Calculated properties

ordered Ge0.25Si0.75 in P-4m2, B-for-Ge substitution (B_Ge), alloy with ordered site occupancies; HSE06 + a hydrogenic model with r2SCAN's band mass (remark: this method missed its lab check); acceptor level (0/-1) above E_v 0.03 eV; acceptor level (0/-1) below E_c 0.90 eV
trigonal Te in P3121, C interstitial (C_i); r2SCAN+rVV10 with HSE06 band edges (remark: an unsure finite-size correction; a lower state may be missing; spin-orbit coupling matters here, and is left out; a charge may not be stable; this method missed its lab check); double acceptor level (-1/-2) above E_v 0.58 eV; double acceptor level (-1/-2) below E_c 0.03 eV
(Hf_MoV_Te) pair in suspended monolayer 2H-MoTe2; dielectric-dependent range-separated hybrid r2SCAN (remark: such values missed their lab check); donor level (+1/0) above E_v 0.49 eV; donor level (+1/0) below E_c 1.41 eV; (+1/0) charge transition level relative to the vacuum level -4.91 eV; acceptor level (0/-1) above E_v 0.54 eV; acceptor level (0/-1) below E_c 1.36 eV; (0/-1) charge transition level relative to the vacuum level -4.86 eV
alpha-CaF2, Na-for-Ca substitution (Na_Ca); DD-RSH-CAM (remark: a lower state may be missing; the host's gap may be too wide; this method missed its lab check); donor level (+1/0) above E_v 3.28 eV; donor level (+1/0) below E_c 10.06 eV; acceptor level (0/-1) above E_v 3.87 eV; acceptor level (0/-1) below E_c 9.47 eV
m-HfO2, O vacancy adjacent to a F-for-O substitution (V_O–F_O), 3-fold Hf-coordinated O site (mean distance 2.08 Å) and 3-fold Hf-coordinated O site (mean distance 2.08 Å), total magnetic moment 0 μB for q = +3 and 1 μB for q = +2; DD-r2SCAN (remark: the pair isn't bound at some charges); triple donor level (+3/+2) above E_v 3.91 eV; triple donor level (+3/+2) below E_c 2.67 eV
diamond cubic Si in Fd-3m, Mo on Si's site, in its lowest form at each charge; HSE06; acceptor level (0/-1) above E_v 1.10 eV; pressure coefficient of the (0/-1) charge transition level with respect to the valence band edge -11 meV/GPa; pressure coefficient of the energy separation from the (0/-1) level up to the CBM -7 meV/GPa [measured: Si (Fd-3m): defect level above the valence band 0.3 eV (for Mo, acceptor)]
HfSiO4 in I41/amd, As on O's site; r2SCAN with HSE06 band edges (remark: the host's gap may be too narrow; this method missed its lab check); donor level (+1/0) above E_v 3.20 eV; donor level (+1/0) below E_c 4.04 eV; acceptor level (0/-1) above E_v 4.31 eV; acceptor level (0/-1) below E_c 2.94 eV
β-Si3N4 in P63/m, vanadium (V, which isn't a vacancy) on Si's site, net spin 1 μB at charge 0 and 2 μB at charge -1; r2SCAN (remark: this method missed its lab check); acceptor level (0/-1) above E_v 2.37 eV; acceptor level (0/-1) below E_c 2.62 eV
polar orthorhombic ZrO2, W-for-Zr substitution (W_Zr); HSE06 (remark: spin-orbit coupling matters here, and is left out; less sure for a partly filled d or f shell; the host's gap may be too narrow); transition level (-1/-3) above E_v 4.95 eV; transition level (-1/-3) below E_c 0.58 eV
nitrogen substituting for oxygen in amorphous indium gallium zinc oxide (In:Ga:Zn = 3:1:2), where the removed O had bonds to Zn (1.93 and 2.22 Å) and In (2.17 and 2.26 Å); HSE06 (remark: a learned potential made the glass; not checked against measurements, and a related check on crystals missed; one site in one model); transition level (+1/-1) above E_v 1.58 eV
4H-SiC in P63mc, Li interstitial (Li_i); r2SCAN with HSE06 band edges + a hydrogenic model with r2SCAN's band mass (remark: a lower state may be missing; the host's gap may be too narrow); donor level (+1/0) above E_v 3.09 eV; donor level (+1/0) below E_c 0.05 eV
InN, Sb-for-In substitution (Sb_In); HSE06 + a hydrogenic model with r2SCAN's band mass (remark: an unsure finite-size correction; this method missed its lab check); double donor level (+2/+1) above E_v 0.66 eV; double donor level (+2/+1) below E_c 0.02 eV; donor level (+1/0) above E_v 0.68 eV; donor level (+1/0) below E_c 0.00 eV
tetragonal BaTiO3, Cr-for-Ba substitution (Cr_Ba); HSE06 (remark: the perfect host is probably unstable at 0 K; less sure for a partly filled d or f shell; a charge may not be stable; the host's gap is unsure; this method missed its lab check); transition level (+4/+3) above E_v 0.04 eV; transition level (+4/+3) below E_c 3.33 eV
InGaZnO4 in P2/m, Zn vacancy (V_Zn), ordered cation arrangement, net magnetization 0 μB (q = 0), 1 μB (q = -1), local-minimum rather than ground-state structure for q = 0; HSE06 (remark: one charge is never the lowest (negative U); may be a broken-symmetry spin state); acceptor level (0/-1) above E_v 0.71 eV; acceptor level (0/-1) below E_c 2.31 eV
bixbyite In2O3 in Ia-3, native O interstitial adjacent to a native O interstitial (O_i–O_i), ground-state structure at each charge state q; HSEsol (remark: not checked against measurements); donor level (+1/0) above E_v 1.06 eV; pressure coefficient of the (+1/0) charge transition level with respect to the valence band edge -9 meV/GPa; pressure coefficient of the energy separation from the (+1/0) level up to the CBM 43 meV/GPa
lone Au adatom on free-standing phosphorene-like (puckered) monolayer SnSe; r2SCAN+rVV10 (remark: such values missed their lab check); transition level (+1/-1) above E_v 0.80 eV; transition level (+1/-1) below E_c 0.59 eV; (+1/-1) charge transition level relative to the vacuum level -3.85 eV